DFT results

Crystal & System & Functional & Remark & Segregation energy at the most stable site, relative to the most stable site in bulk Mo (negative = bound) [eV] \\
\hline
P-decorated Σ13(431)/[$\bar{1}$11] STGB in bcc-Mo & solute coverage 0.99 atoms/nm² & DFT-PBEsol & the same calculation in r2SCAN missed its lab check & -1.38 \\